First-principles data

tetragonal Ba1 Ga2 Mg1 Ru1 (P4/mmm) | r2SCAN | absolute value of the nuclear quadrupole coupling constant of magnesium 21.1 MHz | highest Mg NQR frequency 6.32 MHz | electric field gradient (EFG) Vzz at ruthenium nuclei 1.82 ×10²¹ V/m² | (Vxx − Vyy)/Vzz at the Ru site 0.00 | absolute value of the nuclear quadrupole coupling constant of ruthenium 20.2 MHz | highest Ru NQR frequency 6.06 MHz